According to HSE06, phosphorus replacing tin ($\mathrm{P_{Sn}}$) (next to 2 Ge and 2 Sn) in ordered Sn$_{0.25}$Ge$_{0.75}$ [No. 2] (1 in 8) (remark: doubtful: it includes the strain energy of another functional's geometry) has a substitutional energy of 0.24 eV. According to PBEsol, carbon replacing nitrogen ($\mathrm{C_{N}}$) (site 2 of 4) in ordered In$_{0.75}$Ga$_{0.25}$N [No. 156] (1 in 16) (remark: doubtful: it includes the strain energy of another functional's geometry) has a substitutional energy of 3.16 eV. According to PET-MAD-S 1.6 (machine-learned potential), sulfur replacing selenium ($\mathrm{S_{Se}}$) (site 1 of 2) in Pd$_{3}$NiSe$_{6}$ [No. 146] (1 in 24) has a substitutional energy of 0.04 eV. According to r²SCAN+rVV10, ruthenium replacing rhodium ($\mathrm{Ru_{Rh}}$) in Mg$_{2}$RhAl$_{3}$ [No. 166] (1 in 4) has a substitutional energy of 0.61 eV. At the optB88-vdW level, lead replacing silver ($\mathrm{Pb_{Ag}}$) (12-fold site) in YAg$_{8}$Al$_{4}$ [No. 12] (1 in 16) (remark: doubtful: it includes the strain energy of another functional's geometry) shows a substitutional energy of 1.19 eV. According to HSE06, W substituting for Nb (site 2 of 2) in TaNb2N3 [Imm2] (1 in 8) has a substitutional energy of 2.03 eV. At the PBEsol level, sulfur replacing nitrogen ($\mathrm{S_{N}}$) (next to 5 Hf and 1 Ti) in Hf$_{2}$TiN$_{3}$ [No. 11] (1 in 12) (remark: doubtful: two programs disagree under PBEsol) shows a substitutional energy of 2.94 eV. According to GAM, silicon replacing aluminum ($\mathrm{Si_{Al}}$) in TiW$_{2}$AlC$_{2}$ [No. 194] (1 in 8) (remark: doubtful: it includes the strain energy of another functional's geometry) has a substitutional energy of 0.18 eV. According to PBEsol, Au substituting for Rh in Mg2NbRh4In [P4/mmm] (1 in 16) has a substitutional energy of 1.09 eV. At the r2SCAN level, hafnium replacing scandium ($\mathrm{Hf_{Sc}}$) (site 2 of 3) in Sc$_{5}$SeS$_{5}$ [No. 2] (1 in 15) shows a substitutional energy of 1.48 eV. According to r²SCAN+rVV10, arsenic replacing silver ($\mathrm{As_{Ag}}$) in AgAlS$_{2}$ [No. 156] (1 in 9) (remark: doubtful: it includes the strain energy of another functional's geometry) has a substitutional energy of 1.71 eV. According to HSE06, Au substituting for Te (site 2 of 5) in Ga$_7$Te$_{10}$ [R32] (1 out of 20) (remark: doubtful: it includes the strain energy of another functional's geometry) has a substitutional energy of 1.55 eV.